Calculated properties

r2SCAN+rVV10 predicts that hexagonal Be3TeSe2 (P61, #169) has a B_0 of 73 GPa.

r2SCAN meta-GGA gives hexagonal ScAl4N5 (P63mc, #186) a B_0 of 196 GPa.